{"compound": "4H-SiC", "space_group": "P63mc", "system": "F on C's site, 4H polytype, hexagonal (h) C site, neutral, 1 unpaired electron, F relaxed off the site, 1e20 defects/cm³", "method": "r2SCAN + T-matrix and Boltzmann transport", "remark": "this method missed its lab check; leaves out scattering by the defect's spin or reorientation; rough, as a distortion around the defect is nearly unstable", "mean phonon-defect scattering rate τ⁻¹ at 2 THz from the force-constant perturbation VK alone [ns⁻¹]": 0.87, "mean phonon-defect scattering rate τ⁻¹ at 3 THz from the force-constant perturbation VK alone [ns⁻¹]": 6.7, "mean phonon-defect scattering rate τ⁻¹ at 4 THz from the force-constant perturbation VK alone [ns⁻¹]": 63, "mean phonon-defect scattering rate τ⁻¹ at 6 THz from the force-constant perturbation VK alone [ns⁻¹]": 190, "mean phonon-defect scattering rate τ⁻¹ at 8 THz from the force-constant perturbation VK alone [ns⁻¹]": 160, "mean phonon-defect scattering rate τ⁻¹ at 12 THz from the force-constant perturbation VK alone [ns⁻¹]": 100}
{"compound": "clean Si-Co-Si trilayer-terminated CoSi₂(111)", "system": "Cl atom (in Cl2Si; bonded to Si; one of 2 alike) of reacted SiHCl3 (split into Cl2Si (on Co and Si), H (on Si) and Cl (on Co and Si)), adsorbed at an areal density of 0.91/nm²", "method": "r2SCAN+rVV10", "remark": "other products may be lower", "interatomic distance between bonded Cl and Si atoms [Å]": 2.06, "vertical distance above the highest heavy atom of the adsorbate-free surface [Å]": 2.9}
{"compound": "gaseous In(NEtMe)3", "system": "name: tris(ethylmethylamido)indium", "method": "B2GP-PLYP-D3(BJ)//ωB97X-D3(BJ)", "remark": "not checked against measurements", "vertical ionization potential [eV]": 7.28, "adiabatic ionization energy [eV]": 6.73, "electron affinity E(optimized neutral) − E(optimized anion) [eV]": 0.80, "anion vertical electron detachment energy (VEDE) [eV]": 1.55}
{"compound": "Si–Ge hydrolysis (cluster: SiH₂(OH)-Ge(SiH₃)₃, model for: SiGe, reagent and solvent: water)", "system": "in neat water with 3 additional explicit waters, associative route", "method": "ωB97M-V/SMD//B3LYP-D4", "remark": "this method missed its lab check; the vibrations don't confirm a saddle", "free energy of the Si–O bond-forming transition state TS1 relative to the isolated reactants at 25 °C [kJ/mol]": 48.8}
{"compound": "one Na atom on free-standing monolayer 1H-MoS2 with three empty S columns about one ring", "system": "where it lands", "method": "r2SCAN+rVV10", "remark": "this method missed its lab check", "distance from the sheet's mid-plane [Å]": 2.82}
{"compound": "gaseous SnMe3(GeH3)", "system": "name: (germyl)trimethyltin", "method": "ωB97M-V//ωB97X-D3(BJ)", "remark": "the ion is at best metastable", "excess-electron MO fraction outside the free atoms' occupied AO shells (optimized anion) [%]": 5, "excess-electron orbital RMS radius (optimised anion) [Å]": 2.7}
{"compound": "the reaction RuO2* → RuO* + O* on Ru(10-15)", "method": "rev-vdW-DF2", "remark": "this method puts whole depositions too far uphill", "ΔE_rxn (species adsorbed separately) [eV]": -0.58}
{"compound": "monoclinic hafnia", "system": "interstitial nitrogen complexed with interstitial nitrogen (Nᵢ–Nᵢ), charge -1, spin 1/2, about Ci symmetry, nucleus: N with 1 N at 1.16 Å and 3 Hf at 2.12 to 2.82 Å, part of the defect and with the most spin, mean of 2 alike", "method": "r2SCAN on HSE06 geometries", "remark": "in a test radical the isotropic part was over 25% off the all-electron value", "a_iso(¹⁴N) [MHz]": 11.0, "dipolar hyperfine coupling T of ¹⁴N (A∥ = A_iso + 2T) [MHz]": 19.4}